Within PET-OMAD-S+D3(BJ) (machine-learned potential), C7H6P2 in P21 is found to have a cell volume per atom of 11 Å3/atom. Al1 As6 B1 Ga4 in No. 156 was studied in r²SCAN0, where its calculated bandgap equals 1.6 eV.